Computed values

bare monoclinic HfO2(-111), etch step CH2F2(g) → CH2F (on 1 Hf and 1 O) + F (on 1 Hf) (CH2F2 breaking its C-F bond), 1.31 nm² cell / transition-state theory on RPBE//r2SCAN+rVV10 (remark: not checked against measurements) / log10(rate/s⁻¹) per free site, from the gas at 1 Torr and 25 °C -19.9 / log10(rate/s⁻¹) per free site, from the gas at 1 Torr and 250 °C -10.8 / log10(rate/s⁻¹) per free site, from the gas at 1 Torr and 600 °C -5.8
silicon (001) with a three-layer germanium overlayer and a clean (2×1) surface, reaction Si2H6(g) → SiH3* + SiH3* (dissociative adsorption; the two halves go to the two atoms of one dimer) at whichever two nearby dimer atoms give the lowest path (bare Ge and bare Ge), 2.36 nm² surface cell / transition-state theory on RPBE//r2SCAN+rVV10 (remark: r2SCAN+rVV10 missed its lab check on barriers) / log10(rate/s⁻¹) per free site from the gas at 1 Torr, 400 °C -7.7 / log10(rate/s⁻¹) per free site from the gas at 1 Torr, 600 °C -5.5 / log10(rate/s⁻¹) per free site from the gas at 1 Torr, 800 °C -4.0 / log10(rate/s⁻¹) per free site from the gas at 1 Torr, 1000 °C -3.0
Si(100)-(2×1), with one H on each dimer atom, etch step (*Si)2(*SiH)SiH + CF2(g) → (*Si)(*SiH)SiH-CF2-*Si (CF2 inserting into the Si-Si back bond), 1.18 nm² cell / transition-state theory on ωB97M-V//r2SCAN+rVV10 (remark: r2SCAN+rVV10 missed its lab check on barriers) / log10(rate/s⁻¹) per free site, from the gas at 1 Torr and 25 °C -8.3 / log10(rate/s⁻¹) per free site, from the gas at 1 Torr and 250 °C -4.3 / log10(rate/s⁻¹) per free site, from the gas at 1 Torr and 600 °C -2.0 / log10 of the rate coefficient in s⁻¹ for crossing the activation barrier from the adsorbed state, 25 °C -1.3 / log10 of the rate coefficient in s⁻¹ for crossing the activation barrier from the adsorbed state, 250 °C 3.8
amorphous SiO₂ slab terminated with OH at an areal density of 4.1 nm⁻², etch step (*O)2SiF2 + CF2(g) → (*O)SiF2-CF2-*O (CF2 inserting into the Si-O back bond; once the site has reacted with 1 HF), 1.45 nm² cell, site where one silicon atom initially has bonds of 1.57 and 1.58 Å to fluorine and 1.59 and 1.61 Å to oxygen and loses the 1.61 Å bond / transition-state theory on rev-vdW-DF2//r2SCAN+rVV10 (remark: r2SCAN+rVV10 missed its lab check on barriers; one patch of a glass that a learned potential made; one site of one small amorphous model; the surface is metastable, as it has a lower form) / log10(r/s⁻¹) for barrier crossing per vacant site from the gas at 1 Torr and 25 °C -4.0 / log10(r/s⁻¹) for barrier crossing per vacant site from the gas at 1 Torr and 250 °C -1.9 / log10(r/s⁻¹) for barrier crossing per vacant site from the gas at 1 Torr and 600 °C -0.7 / log₁₀[k(25 °C)/s⁻¹] for reaction from the adsorbed complex 2.0 / log₁₀[k(250 °C)/s⁻¹] for reaction from the adsorbed complex 6.0 / log₁₀[k(600 °C)/s⁻¹] for reaction from the adsorbed complex 8.1
β-Si3N4(0001) with 6.0 NH2 and 6.0 NH per nm², reaction N-SiH3* + NH3 → N-SiH2(NH2)* + H2 (co-reactant's ligand exchange; following N-H* + SiH3(NiPr2) → N-SiH3* + HNiPr2; the grafted Si is bonded to one NH of the surface), 1.50 nm² cell / transition-state theory on RPBE//r2SCAN+rVV10 (remark: r2SCAN+rVV10 missed its lab check on barriers) / log10(rate/s⁻¹) per free site from the gas at 1 Torr, 100 °C -21.4 / log10(rate/s⁻¹) per free site from the gas at 1 Torr, 200 °C -16.8 / log10(rate/s⁻¹) per free site from the gas at 1 Torr, 300 °C -13.8 / log10(rate/s⁻¹) per free site from the gas at 1 Torr, 400 °C -11.7
H-terminated 4H-SiC(000-1) with bilayer steps, reaction CH3(g) + H* → CH4(g) (abstraction by a radical) at a surface Si atom at a step's edge, 2.62 nm² surface cell / transition-state theory on rev-vdW-DF2//r2SCAN+rVV10 (remark: r2SCAN+rVV10 missed its lab check on barriers) / log10(rate/s⁻¹) per free site from the gas at 1 Torr, 1100 °C 4.3 / log10(rate/s⁻¹) per free site from the gas at 1 Torr, 1350 °C 4.4 / log10(rate/s⁻¹) per free site from the gas at 1 Torr, 1600 °C 4.5
bare SrO-terminated tetragonal SrTiO₃(001), etch step CH2F2(g) → CH2F (on 1 O and 1 Sr) + F (on 2 Sr) (CH2F2 breaking its C-F bond), 1.21 nm² surface cell / transition-state theory on ωB97M-V//r2SCAN+rVV10 (remark: not checked against measurements) / log10(rate/s⁻¹) per free site, from the gas at 1 Torr and 25 °C -25.3 / log10(rate/s⁻¹) per free site, from the gas at 1 Torr and 250 °C -13.7 / log10(rate/s⁻¹) per free site, from the gas at 1 Torr and 600 °C -7.2 / log10 of the rate coefficient in s⁻¹ for crossing the activation barrier from the adsorbed state, 25 °C -22.9 / log10 of the rate coefficient in s⁻¹ for crossing the activation barrier from the adsorbed state, 250 °C -7.7 / log10 of the rate coefficient in s⁻¹ for crossing the activation barrier from the adsorbed state, 600 °C 0.4
InP(110) at zero adsorbate coverage, etch step NF3(g) → F (on 1 In) + NF2 (on 1 P) (NF3 breaking its N-F bond), 1.47 nm² surface cell / transition-state theory on ωB97M-V//r2SCAN+rVV10 (remark: not checked against measurements) / log10(rate/s⁻¹) per free site, from the gas at 1 Torr and 25 °C 0.4 / log10(rate/s⁻¹) per free site, from the gas at 1 Torr and 250 °C 1.3 / log10(rate/s⁻¹) per free site, from the gas at 1 Torr and 600 °C 1.9 / log10 of the rate coefficient in s⁻¹ for crossing the activation barrier from the adsorbed state, 25 °C 7.0 / log10 of the rate coefficient in s⁻¹ for crossing the activation barrier from the adsorbed state, 250 °C 9.3 / log10 of the rate coefficient in s⁻¹ for crossing the activation barrier from the adsorbed state, 600 °C 10.6
otherwise Cl-passivated Ge(001)-2×1 surface, reaction SiH3CH3(g) → SiH2CH3* + H* (dissociative adsorption) at the two atoms of one dimer (bare Ge and bare Ge), 2.56 nm² surface cell / transition-state theory on rev-vdW-DF2//r2SCAN+rVV10 (remark: r2SCAN+rVV10 missed its lab check on barriers) / log10(rate/s⁻¹) per free site from the gas at 1 Torr, 300 °C 0.9 / log10(rate/s⁻¹) per free site from the gas at 1 Torr, 400 °C 1.0 / log10(rate/s⁻¹) per free site from the gas at 1 Torr, 500 °C 1.2 / lg(k/s⁻¹), adsorbed state → TS, at 300 °C 5.3 / lg(k/s⁻¹), adsorbed state → TS, at 400 °C 6.4 / lg(k/s⁻¹), adsorbed state → TS, at 500 °C 7.2